{"formula": "bcc Fe", "sg": "Im-3m", "case": "(001) surface, 4.2 Å film", "xc": "PBE", "density of states within about 0.2 eV of the Fermi level [states/eV per atom]": 1.232, "spin polarisation near the Fermi level [%]": -68.94, "largest spin moment on one atom [μB]": 2.891}
{"formula": "MnSnSb2O8", "sg": "C2/m", "xc": "PET-OMat-S (machine-learned potential)", "volume [Å³/atom]": 14.9}
{"formula": "orthorhombic PtSi", "sg": "Pnma", "case": "(100) surface, 11.2 Å film", "xc": "optB86b-vdW", "work function [eV]": 5.14, "lab value": "PtSi (Pnma): work function 4.97 eV"}
{"formula": "In4PAs3", "sg": "Cm", "xc": "PBE", "volume [Å³/atom]": 28.8}
{"formula": "Cu10Hg2S13Sb4", "sg": "I-42m", "case": "Ca at the Cu position (Ca_Cu) (site 1 of 3), 1 out of 10", "xc": "PBE+D3(BJ)", "calculated widest gap near the Fermi level [eV]": 0.290, "calculated gap between filled and empty levels [eV]": 0.000}
{"formula": "CuPt-type In0.5Ga0.5As", "case": "neutral In on the As site (In_As) (next to 1 Ga and 3 In), 28-atom supercell, elemental reference states", "xc": "LDA", "remark": "doubtful: it includes the strain energy of another functional's geometry", "formation energy [eV]": 2.21}
{"formula": "(010)-oriented C3Hf4N2Nb surface", "sg": "Imm2", "case": "4.5 Å thick film", "xc": "r2SCAN", "mean distance to the nearest neighbour [Å]": 2.180, "distance between the film's outermost nuclei [Å]": 2.587, "shortest distance between two atoms [Å]": 2.128}
{"formula": "InSbSe3", "sg": "R3m", "case": "two-dimensional structure, 2L", "xc": "rVV10", "remark": "doubtful", "ionization energy [eV]": 5.25}
{"formula": "(110)-oriented HfNi2Sn2Ti surface", "sg": "Pmn2_1", "case": "7.6 Å thick film", "xc": "PBE", "mean distance to the nearest neighbour [Å]": 2.525, "distance between the film's outermost nuclei [Å]": 6.899, "shortest distance between two atoms [Å]": 2.435}
{"formula": "(110)-oriented AgAl2Cu surface", "sg": "Pmmm", "case": "8.2 Å thick film", "xc": "PBEsol", "mean distance to the nearest neighbour [Å]": 2.592, "distance between the film's outermost nuclei [Å]": 6.330, "shortest distance between two atoms [Å]": 2.497}
{"formula": "karrooite (MgO5Ti2)", "case": "(001) face, 10.0 Å thick film", "xc": "PBEsol", "mean distance to the nearest neighbour [Å]": 1.840, "distance between the film's outermost nuclei [Å]": 8.956, "shortest distance between two atoms [Å]": 1.676}
{"formula": "Hf2ZrSnSe8", "case": "sheet", "xc": "HSE06", "remark": "doubtful: the k-points may have missed a band edge, or a crossing of bands", "ionization energy [eV]": 6.35}
{"formula": "ordered Sn0.5Si0.5C", "sg": "R3m", "xc": "PET-OMat-S (machine-learned potential)", "formation energy [eV/atom]": 0.40}
{"formula": "WMoCuAl5", "sg": "P4/mmm", "xc": "PBE", "density of states within about 0.4 eV of the Fermi level [states/eV per atom]": 0.158}
{"formula": "MnO4Sr2", "case": "slab model of the (001) surface, around 12 angstroms thick, outermost strontium swapped out for lead", "xc": "LDA", "net magnetic moment [μB/atom]": 0.43}
{"formula": "InGaS2", "sg": "Pmn21", "xc": "PBEsol", "hole mass (harmonic mean over directions) [m_e]": 0.449, "shear modulus (Hill average) [GPa]": 25.25, "Young's modulus (Hill average) [GPa]": 61.21, "highest zone-centre vibration of the computed cell [cm⁻¹]": 356.7, "energy of mixing from InS and GaS in the Pnnm structure [meV/atom]": 9.002, "Poisson's ratio (Hill average)": 0.212}
{"formula": "Cl8MgMnZn2", "case": "two-dimensional structure", "xc": "HSE06", "electron affinity [eV]": 3.10}
{"formula": "ordered Sc0.5Al0.5N", "case": "slab model of the (110) surface, around 8 Å thick, {100} surface in the parent cubic setting, substitutional Y on the outermost Sc sites", "xc": "HSEsol", "ionization energy [eV]": 2.40}
{"formula": "As2O3", "sg": "Fdd2", "case": "sheet, 1 layer", "xc": "r2SCAN+D3(BJ)", "cleavage energy [J/m2]": 0.19}
{"formula": "Bi2SSeTe", "sg": "R3m", "case": "two-dimensional structure, 1-layer-thick film", "xc": "PBE+D3(BJ)", "cleavage energy [J/m2]": 0.43}
{"formula": "ordered Hf0.75Zr0.25O2", "sg": "P-42m", "case": "In at the Zr position (In_Zr), 1 out of 4", "xc": "PET-OMat-S+D3(BJ) (machine-learned potential)", "substitution energy [eV]": 6.71}
{"formula": "Br3ClCr2I2", "case": "two-dimensional structure", "xc": "MS2", "remark": "doubtful", "electron affinity [eV]": 4.41}
{"formula": "Ge5Si5Sn2", "sg": "Pm", "case": "neutral H interstitial (H_i), 24-atom supercell, elemental reference states", "xc": "PBEsol", "remark": "doubtful", "formation energy [eV]": 1.17}
{"formula": "MnP-type NiSi", "sg": "Pnma", "case": "(001) surface, 8.3 Å film", "xc": "PBEsol", "density of states within about 0.2 eV of the Fermi level [states/eV per atom]": 0.470}
{"formula": "beta-N4Sn3", "sg": "P6_3/m", "xc": "RPBE", "remark": "doubtful: it includes the strain energy of another functional's geometry", "formation energy [eV/atom]": 0.48}
{"formula": "HfTaTe4", "sg": "P2/m", "case": "I at the Te position (I_Te) (next to 1 Hf and 2 Ta), dopant: I, 25%", "xc": "rev-vdW-DF2", "density of states within about 0.4 eV of the Fermi level [states/eV per atom]": 0.625}
{"formula": "ordered Sn0.25Si0.25Ge0.5", "sg": "Pmn2_1", "case": "Ga at the Sn position (Ga_Sn), 1 out of 8", "xc": "r2SCAN", "density of states within about 0.4 eV of the Fermi level [states/eV per atom]": 0.093}
{"formula": "(010)-oriented oP10-B4Fe surface", "case": "10.5 Å thick film", "xc": "r2SCAN+rVV10", "remark": "doubtful: it includes the strain energy of another functional's geometry", "surface energy [J/m2]": 4.01}
{"formula": "W3MoS8", "sg": "Cm", "xc": "PBE+D3(BJ)", "lattice constant a [Å]": 10.93, "lattice constant b [Å]": 6.313, "lattice constant c [Å]": 6.292, "density [g/cm³]": 7.222, "mean distance to the nearest neighbour [Å]": 2.404, "β of the conventional cell [°]": 106.8}
{"formula": "(111)-oriented L12 AgAu3 surface", "sg": "Pm-3m", "case": "7.0 Å thick film", "xc": "r2SCAN", "density of states within about 0.2 eV of the Fermi level [states/eV per atom]": 0.464}
{"formula": "ordered MgTe0.5S0.5", "sg": "P-4m2", "case": "neutral interstitial Mg (Mg_i), 32-atom supercell, elemental reference states", "xc": "PBE", "formation energy [eV]": 1.95}
{"formula": "NiAl3", "sg": "C2/m", "case": "(010) surface, 4.2 Å film", "xc": "LDA", "remark": "doubtful: the average over energy may be far from the value at the Fermi level itself, and can even change the other way", "density of states within about 0.2 eV of the Fermi level [states/eV per atom]": 0.465}